Simulation summary

a-InGaZnO₄ (low density, 4.75 g/cc), Ga atom (bonded to 4 O at 1.81 to 1.90 Å) (the higher in coupling of 2 such), melt-quench model no. 1, without defects
functional: r²SCAN with semicore states
remark: such values missed their lab check; a learned potential made the glass; the sign means little, as η is near 1
⁷¹Ga quadrupole coupling C_Q (eQV_zz/h): 19.3 MHz